DFT results

We ran PBEsol on GaBAs2 (P3m1, trigonal) (-1.2% biaxial strain in the (0001) plane) and found that its lowest optical phonon at the zone centre (negative if imaginary) is 73.24 cm⁻¹, its mean lattice thermal conductivity at 300 K is 46.67 W/(m K), its lattice thermal conductivity across the c axis at 300 K is 52.03 W/(m K), its lattice thermal conductivity along the c axis at 300 K is 35.94 W/(m K) and its mean lattice thermal conductivity at 300 K with a single isotope of each element is 47.73 W/(m K).
We ran r2SCAN on ordered Mg0.75Zn0.25Te (I-42m, tetragonal) (remark: without LO-TO splitting) and found that its highest zone-center phonon is 274 cm⁻¹.
We ran PBEsol on ordered Hf1.5Ti0.5Pb (Fmm2, orthorhombic) and found that its calculated band gap is 0.00 eV.
We ran HSE06 on Y2Sc4In2PN (I4/mmm) and found that its calculated band gap is 0.00 eV.